Within r²SCAN molecular dynamics, the recoil ejection of HfF from the surface of hydroxylated monoclinic HfO₂(1̄11) (2.3 terminal and 2.3 bridging OH per nm²) with OH replaced by F at 3.1 per nm² (kick along the outward normal to the group HfF as a whole, which has 5 Hf-O and 1 Hf-F bonds to the surface and whose Hf lies 1.85 Å below the highest atom, 1.31 nm² cell at 0 K) (remark: not checked against measurements; may be off, as the trajectory didn't conserve energy well) is found to have an outward translational energy of desorbed HfF₂O (estimated, 22.6 eV recoil) of 1.35 eV.